DFT results

monoclinic ZrO2 (P21/c), N on O's site, on the O site with 4 Zr neighbours at a mean 2.21 Å, net spin 1 μB at charge 0 and 0 μB at charge -1, in a metastable form at charge 0 by DFT (r2SCAN) (remark: one charge is never the lowest (negative U); from an extrapolated curve; such barriers missed their lab check, and real ones can be far lower) -> Marcus capture barrier (electron capture at charge 0) 1.45 eV
monoclinic gallium oxide, Ga-site Sb, Ga site in a shell of 6 O, mean radius 2.00 Å, charge states +2 and +1 with net moments of 0 μB and 1 μB respectively by DFT (r2SCAN) (remark: one charge is never the lowest (negative U); the host also self-traps holes; from an extrapolated curve; such barriers missed their lab check, and real ones can be far lower) -> Marcus capture barrier (hole capture at charge +1) 0.77 eV
silicon-I, C at an interstitial site paired with a substitutional Zn impurity, M<sub>tot</sub> = 0 μ_B at q = 0, M<sub>tot</sub> = 1 μ_B at q = -1, metastable state at q = -1 by hybrid DFT (HSE06) (remark: it has rearranged away from the named sites; the same atoms are lower as another defect; one charge would lose its carrier to a band; from an extrapolated curve; such barriers missed their lab check, and real ones can be far lower) -> Marcus capture barrier (electron capture at charge 0) 0.06 eV
baddeleyite-type hafnium oxide, H at an interstitial site paired with a Hf monovacancy, M<sub>tot</sub> = 0 μ_B at q = -1, M<sub>tot</sub> = 1 μ_B at q = -2, metastable state at q = -2 by DD-r2SCAN (remark: one charge is never the lowest (negative U); the carrier changes its orbital on the way; one vibration describes it poorly; the host also self-traps holes; from an extrapolated curve; such barriers missed their lab check, and real ones can be far lower) -> Marcus capture barrier (hole capture at charge -2) 0.15 eV
α-Al2O3 (R-3c), F on O's site next to a vacancy of O, net spin 0 μB at charge +1 and 1 μB at charge 0, in a metastable form at charge +1 by HISS (remark: such barriers missed their lab check, and real ones can be far lower) -> Marcus capture barrier (electron capture at charge +1) 0.00 eV
4H-silicon carbide, C monovacancy paired with C-site P, hk configuration on C sites, total magnetic moment 0 μ_B for q = +1 and 1 μ_B for q = 0 by hybrid DFT (HSE06) (remark: one charge is never the lowest (negative U); such barriers missed their lab check, and real ones can be far lower) -> Marcus capture barrier (electron capture at charge +1) 0.03 eV, Marcus capture barrier (hole capture at charge 0) 1.25 eV
α-quartz silica, H at an interstitial site paired with O-site F, total spin moment of 1 μB in the +1 charge state and 0 μB in the 0 charge state by DFT (r2SCAN) (remark: one charge is never the lowest (negative U); one vibration describes it poorly; from an extrapolated curve; such barriers missed their lab check, and real ones can be far lower) -> Marcus capture barrier (electron capture at charge +1) 0.93 eV, classical capture barrier from the configuration-coordinate curves (hole capture at charge 0) 0.48 eV, Marcus capture barrier (hole capture at charge 0) 0.52 eV